## InCa₂N (Cmcm, #63), r2SCAN structure, axes a < c < b
LAK + Boltzmann transport with a constant mean free path results
remark: the same calculation in r2SCAN missed its lab check; so anisotropic that a polycrystal's value can lie far from the mean; numerically unsure, as it hardly conducts in one direction
ordinary Hall coefficient R0 at 295 K in a weak field parallel to a (negative for electron-like carriers): 9.98 ×10⁻¹⁰ m³/C
ordinary low-field Hall coefficient RH for B ∥ b at 295 K (negative for electrons): 7.58 ×10⁻¹⁰ m³/C
low-field ordinary Hall coefficient RH at 295 K for B ∥ c: 21.3 ×10⁻¹⁰ m³/C
ordinary Hall effect (OHE) coefficient averaged over orientations at 295 K (weak field, negative for electrons): 13.0 ×10⁻¹⁰ m³/C

## B33 NiHf (Cmcm, #63), r2SCAN structure, axes a < c < b
r²SCAN + Boltzmann transport with a constant relaxation time results
remark: this method missed its lab check on Hall coefficients for a constant mean free path; a component's sign depends on the scattering that is assumed
ordinary Hall coefficient R0 at 295 K in a weak field parallel to a (negative for electron-like carriers): -4.98 ×10⁻¹⁰ m³/C
ordinary low-field Hall coefficient RH for B ∥ b at 295 K (negative for electrons): -0.504 ×10⁻¹⁰ m³/C
low-field ordinary Hall coefficient RH at 295 K for B ∥ c: -2.67 ×10⁻¹⁰ m³/C
ordinary Hall effect (OHE) coefficient averaged over orientations at 295 K (weak field, negative for electrons): -2.72 ×10⁻¹⁰ m³/C

## Ca3Rh8B6 (Fmmm), r2SCAN structure, axes a < b < c
r²SCAN + spin-orbit coupling + Boltzmann transport with a constant relaxation time results
remark: the same calculation in r2SCAN missed its lab check on Hall coefficients for a constant mean free path
ordinary Hall coefficient R0 at 295 K in a weak field parallel to a (negative for electron-like carriers): 6.77 ×10⁻¹⁰ m³/C
ordinary low-field Hall coefficient RH for B ∥ b at 295 K (negative for electrons): 1.40 ×10⁻¹⁰ m³/C
low-field ordinary Hall coefficient RH at 295 K for B ∥ c: 3.45 ×10⁻¹⁰ m³/C
ordinary Hall effect (OHE) coefficient averaged over orientations at 295 K (weak field, negative for electrons): 3.87 ×10⁻¹⁰ m³/C

## Al₃Ni₂La₅ (Cmcm, #63), r2SCAN structure, axes b < c < a
PBEsol + Boltzmann transport with a constant mean free path results
remark: the same calculation in r2SCAN missed its lab check; the mean Hall coefficient's sign depends on the scattering that is assumed
ordinary Hall coefficient R0 at 295 K in a weak field parallel to a (negative for electron-like carriers): 1.09 ×10⁻¹⁰ m³/C
ordinary low-field Hall coefficient RH for B ∥ b at 295 K (negative for electrons): -0.577 ×10⁻¹⁰ m³/C
low-field ordinary Hall coefficient RH at 295 K for B ∥ c: 3.45 ×10⁻¹⁰ m³/C
ordinary Hall effect (OHE) coefficient averaged over orientations at 295 K (weak field, negative for electrons): 1.32 ×10⁻¹⁰ m³/C

## HfGe2 (Cmcm), r2SCAN structure, axes c < a < b
HSE06 + Boltzmann transport with a constant mean free path results
remark: the same calculation in r2SCAN missed its lab check; so anisotropic that a polycrystal's value can lie far from the mean
ordinary Hall coefficient R0 at 295 K in a weak field parallel to a (negative for electron-like carriers): -27.8 ×10⁻¹⁰ m³/C
ordinary low-field Hall coefficient RH for B ∥ b at 295 K (negative for electrons): -8.39 ×10⁻¹⁰ m³/C
low-field ordinary Hall coefficient RH at 295 K for B ∥ c: -28.4 ×10⁻¹⁰ m³/C
ordinary Hall effect (OHE) coefficient averaged over orientations at 295 K (weak field, negative for electrons): -21.5 ×10⁻¹⁰ m³/C

## Rh₃W (P6₃/mmc, #194), r2SCAN structure
HSE06 + Boltzmann transport with a constant mean free path results
remark: the same calculation in r2SCAN missed its lab check
ordinary Hall coefficient R0 at 295 K in a weak field parallel to a (negative for electron-like carriers): 0.968 ×10⁻¹⁰ m³/C
low-field ordinary Hall coefficient RH at 295 K for B ∥ c: 3.42 ×10⁻¹⁰ m³/C
ordinary Hall effect (OHE) coefficient averaged over orientations at 295 K (weak field, negative for electrons): 1.79 ×10⁻¹⁰ m³/C

## TiZrAs (I4/mmm, #139), r2SCAN structure
r²SCAN + Boltzmann transport with a constant mean free path results
remark: this method missed its lab check; so anisotropic that a polycrystal's value can lie far from the mean
ordinary Hall coefficient R0 at 295 K in a weak field parallel to a (negative for electron-like carriers): 11.5 ×10⁻¹⁰ m³/C
low-field ordinary Hall coefficient RH at 295 K for B ∥ c: 3.15 ×10⁻¹⁰ m³/C
ordinary Hall effect (OHE) coefficient averaged over orientations at 295 K (weak field, negative for electrons): 8.70 ×10⁻¹⁰ m³/C

## LuNi4B (P6/mmm), r2SCAN structure
HSE06 + Boltzmann transport with a constant mean free path results
remark: the same calculation in r2SCAN missed its lab check; a component's sign depends on the scattering that is assumed; so anisotropic that a polycrystal's value can lie far from the mean
ordinary Hall coefficient R0 at 295 K in a weak field parallel to a (negative for electron-like carriers): 0.886 ×10⁻¹⁰ m³/C
low-field ordinary Hall coefficient RH at 295 K for B ∥ c: 2.22 ×10⁻¹⁰ m³/C
ordinary Hall effect (OHE) coefficient averaged over orientations at 295 K (weak field, negative for electrons): 1.33 ×10⁻¹⁰ m³/C

## Ni₆MgGe₆ (P6/mmm, #191), r2SCAN structure
LAK + Boltzmann transport with a constant mean free path results
remark: the same calculation in r2SCAN missed its lab check; so anisotropic that a polycrystal's value can lie far from the mean
ordinary Hall coefficient R0 at 295 K in a weak field parallel to a (negative for electron-like carriers): -1.35 ×10⁻¹⁰ m³/C
low-field ordinary Hall coefficient RH at 295 K for B ∥ c: -4.88 ×10⁻¹⁰ m³/C
ordinary Hall effect (OHE) coefficient averaged over orientations at 295 K (weak field, negative for electrons): -2.53 ×10⁻¹⁰ m³/C

## Ca2AgSi3 (Fmmm), r2SCAN structure, axes a < b < c
PBEsol + Boltzmann transport with a constant relaxation time results
remark: the same calculation in r2SCAN missed its lab check on Hall coefficients for a constant mean free path; the mean Hall coefficient's sign depends on the scattering that is assumed; so anisotropic that a polycrystal's value can lie far from the mean
ordinary Hall coefficient R0 at 295 K in a weak field parallel to a (negative for electron-like carriers): 3.98 ×10⁻¹⁰ m³/C
ordinary low-field Hall coefficient RH for B ∥ b at 295 K (negative for electrons): -13.4 ×10⁻¹⁰ m³/C
low-field ordinary Hall coefficient RH at 295 K for B ∥ c: 13.8 ×10⁻¹⁰ m³/C
ordinary Hall effect (OHE) coefficient averaged over orientations at 295 K (weak field, negative for electrons): 1.45 ×10⁻¹⁰ m³/C

## ZrBr (R-3m)
PBEsol + Boltzmann transport with electron-phonon scattering results
remark: the same calculation in r2SCAN missed its lab check on Hall coefficients for a constant mean free path; without dispersion, so weakly bound layers or chains may lie too far apart; its Fermi surface is small, so slight doping could change this greatly; it has a gap, or nearly one, in some functional, so may be no metal; so anisotropic that a polycrystal's value can lie far from the mean; numerically unsure, as it hardly conducts in one direction; may not be converged
ordinary Hall coefficient R0 at 295 K in a weak field parallel to a (negative for electron-like carriers): 14.3 ×10⁻¹⁰ m³/C
low-field ordinary Hall coefficient RH at 295 K for B ∥ c: 116 ×10⁻¹⁰ m³/C
ordinary Hall effect (OHE) coefficient averaged over orientations at 295 K (weak field, negative for electrons): 48.3 ×10⁻¹⁰ m³/C

## C40 TaSi2 (P6222), r2SCAN structure
LAK + Boltzmann transport with a constant relaxation time results
remark: the same calculation in r2SCAN missed its lab check on Hall coefficients for a constant mean free path; the mean Hall coefficient's sign depends on the scattering that is assumed
ordinary Hall coefficient R0 at 295 K in a weak field parallel to a (negative for electron-like carriers): -1.66 ×10⁻¹⁰ m³/C
low-field ordinary Hall coefficient RH at 295 K for B ∥ c: 3.73 ×10⁻¹⁰ m³/C
ordinary Hall effect (OHE) coefficient averaged over orientations at 295 K (weak field, negative for electrons): 0.139 ×10⁻¹⁰ m³/C